When VMoC (Pna21, No. 33) is calculated with r2SCAN, the density ρ is 7.58 g cm⁻³, the energy above the lowest-energy combination of other phases is 50 meV per atom, the energy of cohesion is 6.35 eV/atom and the density of states at the Fermi level is 0.55 per eV per atom. When Y2HgMn4Te4O24 (P21/m, No. 11) is calculated with r2SCAN+U, the density ρ is 5.61 g cm⁻³ and the energy above the lowest-energy combination of other phases is 4 meV per atom. We ran r2SCAN+rVV10 on In4S3 (Pnnm, No. 58) and found that its density ρ is 5.20 g cm⁻³ and its energy of cohesion is 3.40 eV/atom. We ran r2SCAN+rVV10 on Tl4PbTe3 (I4/mcm, No. 140) and found that its density ρ is 9.05 g cm⁻³, its energy above the lowest-energy combination of other phases is -15 meV per atom and its energy of cohesion is 2.90 eV/atom. As measured, Tl4PbTe3 (I4/mcm) has a density of 9.161 g/cm³ (tetragonal, calculated from measured lattice parameters, X-ray). We ran r2SCAN+rVV10 on Nd3Cu3Sb4 (R3m, No. 160) and found that its density ρ is 7.18 g cm⁻³, its energy above the lowest-energy combination of other phases is 124 meV per atom and its density of states at the Fermi level is 0.12 per eV per atom. We ran r2SCAN on La3BC2N (Cmcm, No. 63) and found that its density ρ is 6.21 g cm⁻³, its energy above the lowest-energy combination of other phases is -7 meV per atom, its energy of cohesion is 6.18 eV/atom and its density of states at the Fermi level is 0.29 per eV per atom. We ran r2SCAN on Y2AgSe (Cmcm, No. 63) and found that its density ρ is 6.17 g cm⁻³, its energy above the lowest-energy combination of other phases is -7 meV per atom, its energy of cohesion is 4.59 eV/atom and its density of states at the Fermi level is 0.50 per eV per atom. When ordered TiGa0.5Al0.5 (Fm-3m, No. 225) is calculated with r2SCAN, the density ρ is 5.07 g cm⁻³, the energy above the lowest-energy combination of other phases is 183 meV per atom, the energy of cohesion is 4.26 eV/atom and the density of states at the Fermi level is 1.08 per eV per atom. We ran r2SCAN+rVV10 on SrTh5Sb3 (I4/mmm, No. 139) and found that its density ρ is 9.55 g cm⁻³, its energy above the lowest-energy combination of other phases is 47 meV per atom and its energy of cohesion is 5.44 eV/atom. We ran r2SCAN on KCuHfSe3 (P21/m, No. 11) and found that its density ρ is 5.68 g cm⁻³, its energy above the lowest-energy combination of other phases is 43 meV per atom and its energy of cohesion is 4.37 eV/atom. When LuTa3ReOs3 (R-3m) is calculated with r2SCAN, the density ρ is 18.63 g cm⁻³, the energy above the lowest-energy combination of other phases is 86 meV per atom, the energy of cohesion is 7.89 eV/atom and the density of states at the Fermi level is 0.36 per eV per atom. When La2Th (P-3m1) is calculated with r2SCAN+rVV10, the density ρ is 8.25 g cm⁻³, the energy above the lowest-energy combination of other phases is 19 meV per atom, the energy of cohesion is 4.92 eV/atom and the density of states at the Fermi level is 1.54 per eV per atom.